Computed values

[DFT-PBEsol] Ba8PPd3 in R-3m, S atom occupying a P lattice site, 1 in 4: density of states within about 0.4 eV of the Fermi level = 0.787 states/eV per atom
[DFT-HSE06] Bi5S7 in C2/m: density of states within about 0.4 eV of the Fermi level = 0.271 states/eV per atom
[r²SCAN+rVV10] CaIrLaSr2 in P4/mmm, Ni atom occupying an Ir lattice site, 1 in 6: density of states within about 0.4 eV of the Fermi level = 0.774 states/eV per atom
[DFT-PBEsol] anti-NiAs-type NNb, Sb atom occupying a Nb lattice site, 1 in 18: density of states within about 0.4 eV of the Fermi level = 0.248 states/eV per atom
[DFT-r2SCAN] Ba4CaNb3O12 in Im-3m, Zr atom occupying a Nb lattice site, 1 in 6: density of states within about 0.4 eV of the Fermi level = 0.181 states/eV per atom
[TM] AlAsB3N3 in Pm: density of states within about 0.4 eV of the Fermi level = 0.154 states/eV per atom
[DFT-HSE06] AlC2HfTa2 in P63/mmc, Ge atom occupying a C lattice site, 1 in 16: density of states within about 0.4 eV of the Fermi level = 0.234 states/eV per atom
[MS0] U3Al2Si3 in I4cm: density of states within about 0.4 eV of the Fermi level = 1.629 states/eV per atom
[DFT-r2SCAN] Al8MoW2 in C2/m (remark: doubtful: the average over energy may be far from the value at the Fermi level itself, and can even change the other way): density of states within about 0.4 eV of the Fermi level = 0.189 states/eV per atom
[optB88-vdW] hexagonal Sb2Te, Sc atom occupying a Sb lattice site (site 1 of 3), 1 in 24 (remark: doubtful): density of states within about 0.4 eV of the Fermi level = 0.261 states/eV per atom
[HSE06+D3(BJ)] Pt5Se8Te2 in P-3m1, neutral Se monovacancy (site 4 of 4), 45-atom cell: density of states within about 0.4 eV of the Fermi level = 0.243 states/eV per atom
[DFT-HSE06] AgCa4Pd in P4/mmm, neutral Ag on the Pd site, 24-atom cell: density of states within about 0.4 eV of the Fermi level = 0.486 states/eV per atom
[DFT (LDA)] InNb5 in P4/mmm, neutral In monovacancy, 24-atom cell: density of states within about 0.4 eV of the Fermi level = 0.952 states/eV per atom
[DFT-PBEsol] CdSe in Fm-3m, Cu substituting for Cd, 1 in 16: density of states within about 0.4 eV of the Fermi level = 0.229 states/eV per atom
[BEEF-vdW] Al4CuIrNi2 in Pmm2, neutral Ni monovacancy (site 2 of 4), 32-atom cell: density of states within about 0.4 eV of the Fermi level = 0.320 states/eV per atom
[DFT-PBEsol] Mg2Pt3Zr in P4/mmm: density of states within about 0.4 eV of the Fermi level = 0.472 states/eV per atom